First-principles data

## [TiF₅(H₂O)]⁻(aq), oct., spin mult. 1
ωB97M-V/SMD//B3LYP-D4 with no outer waters results
lowest Ti–F WBI: 0.67
greatest Wiberg index W(Ti–F): 0.78
Ti–OH₂ bond order (Wiberg): 0.25